Computed values

When MgB2O4 [I-4] is calculated with derived from r²SCAN and from AFQMC on cohesion (with the RPA's size correction), the cohesive energy density (CED) by auxiliary-field QMC is 0.762 eV/Å³.